compound	space group	system	theory	result
orthorhombic lutetium niobate	Cmmm, No. 65	-	HSE06@PBE	theoretical band gap 4.24 eV
trigonal InAlPAs	P3m1, No. 156	(0001)-plane biaxial strain: -1.6%	revPBE+D3(BJ)	energy relative to the unstrained cell 5.783 meV/atom; mean in-plane stress, positive in tension -2.523 GPa
cubic Cs2IBr	Fm-3m, No. 225	-	DFT-LDA	volume 39.1 Å³/atom
tetragonal BaPd2P2	I4/mmm, No. 139	I4/mmm starting geometry	rev-vdW-DF2	density of states within about 0.2 eV of the Fermi level 0.412 states/eV per atom; shear modulus (Hill average) 44.04 GPa; Young's modulus (Hill average) 113.7 GPa; energy relative to the P4/mmm structure 35.61 meV/atom; Poisson's ratio (Hill average) 0.290; longitudinal speed of sound in a polycrystal 4.590 km/s
hexagonal Ni6BSi2	P-62m, No. 189	-	r2SCAN meta-GGA	density of states within about 0.2 eV of the Fermi level 0.433 states/eV per atom
A15 Cr3Ge	-	(001)-plane biaxial strain: +2%	DFT (PBEsol)	density of states within about 0.2 eV of the Fermi level 0.816 states/eV per atom
tetragonal GeSb2Se4	I-4m2, No. 119	-	PET-OMAD-S (machine-learned potential)	volume 25.3 Å³/atom
rhombohedral ScInN2	R-3m, No. 166	-	DFT (PBE)	energy of formation -0.74 eV/atom
tetragonal HfVO4	P-42_1m, No. 113	-	r2SCAN meta-GGA	density of states within about 0.4 eV of the Fermi level 0.346 states/eV per atom; spin polarisation near the Fermi level 99.99 %; largest spin moment on one atom 1.082 μB
RuB2	Pmmn	+0.8% biaxial strain in the (001) plane	MACE-MPA-0 (machine-learned potential)	lowest optical phonon at the zone centre (negative if imaginary) 142.8 cm⁻¹
FeCoSeTe	Pmm2	-1.5% biaxial strain in the (001) plane	rev-vdW-DF2	density of states within about 0.2 eV of the Fermi level 0.614 states/eV per atom; mean Fermi velocity 2.982 10⁵ m/s; energy relative to the unstrained cell 4.374 meV/atom; mean in-plane stress, positive in tension -2.227 GPa
rhombohedral Ba2NiB6O12	R-3, No. 148	-	rev-vdW-DF2	largest spin moment on one atom 1.618 μB
SnGeO4	P2/c	-2% biaxial strain in the (001) plane	DFT (PBE)	longest distance from Ge to its first shell of neighbours 1.953 Å; strain normal to the (001) plane 1.552 %
rhombohedral NaClF2	R-3m, No. 166	-	GW (G0W0@PBE)	theoretical band gap 6.69 eV
rhombohedral PbZnSSe	R3m, No. 160	-	DFT (PBE)	energy of formation -0.52 eV/atom
tetragonal CdMg3O4	P-4m2, No. 115	-	PET-OMat-S (machine-learned potential)	bulk modulus 108 GPa